amorphous Si3N4 with 4.3 NH2 and 4.3 NH per nm², band of the antisymmetric C-H stretch of CH3 bonded to N (the 3rd highest in wavenumber of 3 such; 3 modes per cell) at the reacting site after the step N-H* + Hf(NMe2)4 → N-Hf(NMe2)3* + HNMe2, 1.2 nm² cell
functional: rev-vdW-DF2
remark: such values missed their lab check in r2SCAN+rVV10; one small patch, and a learned potential made the glass; the product may have lower forms
harmonic vibrational frequency (intensity-weighted average): 2858 cm⁻¹

a regular Si-Si bond with added F near the interface of SiO2 on Si0.75Ge0.25(001) strained to Si, 1.5 Å into the Si0.75Ge0.25 from interface 1
functional: r²SCAN
remark: one site in one model; the passivant doesn't stay bonded at the defect; the defect moves or rebonds away from this site; its depth differs with its charge; not checked against measurements
passivation energy referenced to molecular F2 (negative = exothermic, E_F at mid-gap of Si0.75Ge0.25): -3.76 eV
passivation reaction energy (negative if exothermic) from HF, releasing 1/2 H2, Fermi level at mid-gap of Si0.75Ge0.25: -0.94 eV

α-AlF3(11-20) slab, ligand transfer F* + AlCl(CH3)2 → CH3* + AlFCl(CH3), which hands CH3 to a top Al atom (originally bonded to 5 F), 1.39 nm² cell
functional: RPBE//r²SCAN+rVV10
remark: r2SCAN+rVV10 missed its lab check on barriers; a higher saddle may lie on the way; a lower path may exist
activation barrier relative to the adsorbed state: 0.54 eV
E_TS relative to the separated reactants: -0.40 eV
reverse barrier from the adsorbed products: 0.62 eV

interstitial oxygen near the interface between HfO2 and Si(001), 7.1 Å into the amorphous HfO2 from interface 2, the lower (001) face of Si against HfO2, bonded to 2 Hf + 1 O at charge 0, bonded to 3 Hf at charge -2
functional: HSE06
remark: one site in one model; shallow levels aren't counted; includes a wider rearrangement of the stack; its depth differs with its charge
equilibrium charge state for any Fermi level position in the Si gap: -2 e

rutile TiO2 supercell (16 formula units) containing 1 oxygen vacancy and 2 La substituting for Ti, lowest arrangement found, stress-free, space group P1
functional: PBEsol
remark: not checked against measurements; the rutile cell is partly reconstructed; the rutile cell can't hold a distortion that may lower it
lowest zone-center optical phonon frequency of the 47-atom cell without LO-TO splitting: 28 cm⁻¹

MgZnO2 (Pmc21) with Mo on 6.25% of the Mg sites (1.3×10²¹ cm⁻³), ordered alloy, periodic array of neutral dopants, at the undoped r2SCAN lattice, site symmetry 1, no spin-orbit coupling
functional: TASK on r²SCAN geometries
remark: not checked against measurements; another form is close in energy, and other methods may prefer it; its carriers are neither clearly free nor bound
calculated mean energy of the third-lowest majority-spin Mo d level in the gap (above the valence band edge): 3.61 eV
calculated bottom of the third-lowest majority-spin Mo d level in the gap (above the valence band edge): 3.42 eV
calculated top of the third-lowest majority-spin Mo d level in the gap (above the valence band edge): 3.64 eV
filling of the third-lowest majority-spin Mo d level in the gap: 100 %
share on Mo of the third-lowest majority-spin Mo d level in the gap: 68 %

zinc-blende GaAs in F-43m, S on As's site next to interstitial H, charge +1, spin 1/2, about C3v symmetry, nucleus: Ga with 4 As at 2.44 to 2.45 Å, 5.86 Å from the atom with the most spin, mean of 3 alike
functional: DD-PBE0 on HSE06 geometries
remark: this charge is never the stable one
net spin within the atom's Voronoi cell: 0.005 electrons

amorphous In-Ga oxide (In:Ga = 1:1), O atom (bonded to 1 In and 2 Ga at 1.86 to 2.09 Å), defect-free, quenched sample 8
functional: HSE06 on r²SCAN geometries
remark: such values missed their lab check; a learned potential made the glass
NQCC C_Q for ¹⁷O: 6.03 MHz

cubic ScAl in No. 221, Ru diffusion via vacancies, on Al's site, paired with a vacancy of Al
functional: r²SCAN
remark: not checked against measurements
impurity–vacancy binding energy (positive if attractive): 0.12 eV

amorphous InGaZnO4 surface with 6.9 OH groups per nm², band of the bend of OH bonded to Ga and In (the higher in wavenumber of 2 such; one mode per cell) at the reacting site before the step O-GaMe2* + H2O → O-GaMe(OH)* + CH4 (earlier: GaMe3 binds at O-H and loses Me as CH4), 1.2 nm² cell
functional: PBEsol
remark: not checked against measurements; one small patch, and a learned potential made the glass; noisy force constants; rough, from few k-points
infrared band strength per cell, summed over the two in-plane axes: 110 km/mol

amorphous Ga-Zn oxide (Ga:Zn = 1:2), O atom (bonded to 1 Ga and 2 Zn; 2.43 Å from the defect) at an O vacancy (charge +2; the missing O was bonded to 1 Ga and 2 Zn; nearest metals Zn at 2.1 Å, Zn at 2.1 Å, Ga at 2.5 Å, Zn at 2.9 Å and Zn at 3.3 Å)
functional: r²SCAN
remark: not checked against measurements; a learned potential made the glass; includes a lasting rearrangement of the glass; without the cell's charged background, about 0.2 eV higher per unit of positive charge; with the core hole its sign may differ
initial-state chemical shift of the O 1s binding energy from its mean in the defect-free film: -0.10 eV
initial-state O 1s core-level binding energy shift relative to the same atom in the defect-free structure: 0.26 eV

O migration toward the Sc-terminated (010) face of ScSi from below, axes c < a < b, 1.7 O atoms/nm², from its most stable site 2.15 to 4.3 Å deep to that up to 2.15 Å deep
functional: r²SCAN+rVV10 on rescaled rev-vdW-DF2 geometries
remark: not checked against measurements; run without spin, though it may be magnetic
zero-point-exclusive overall barrier height: 1.14 eV